- CoRhNi4Si6 [I4/mmm]: LDA computed band gap 0.00 eV
- Nb2RhAu2(110) [Immm], 9.3 Å thick film: WC computed band gap 0.00 eV
- YSc2Al6(10-10) [P6/mmm], 13.4 Å thick film: HSE06 computed band gap 0.00 eV
- Mg2NF(001) [I4_1/amd], 10.0 Å thick film: HSE12s computed band gap 3.07 eV
- HgGaTeI [P3m1], free-standing 2D crystal, 1-layer slab: r2SCAN+D3(BJ) computed band gap 2.01 eV
- RbAgO2(100) [C2/c], 16.3 Å thick film: HISS computed band gap 2.91 eV
- Ta3In(110) [P4/mmm], 12.1 Å thick film: PBEsol computed band gap 0.00 eV
- Ca2H3Br [P-3m1], (11-20) surface, 11.6 Å film: BLYP computed band gap 2.43 eV
- Ti4GeC2Bi [P-6m2]: r2SCAN+SOC computed band gap 0.00 eV
- NbNi2 [Cmcm]: HSEsol computed band gap 0.00 eV
- Nb2VC2 [P4/mbm]: r2SCAN-L computed band gap 0.00 eV
- InAlGaN3 [Pmn2_1]: LDA computed band gap 1.25 eV
- silver tellurite(001) [P2_1/c], 10.8 Å thick film: PBEsol computed band gap 1.16 eV
- LaNi4Si2(101) [I4/mcm], 12.8 Å thick film: LDA computed band gap 0.00 eV
- Mo2VO6(001) [P4_2/mnm], 4.2 Å thick film: HSE06 computed band gap 1.93 eV
- PdAu4Ag3, (100) film, about 10 Å thick ({110} on the underlying tetragonal axes), with Cu for the outermost Ag: HSE06 computed band gap 0.00 eV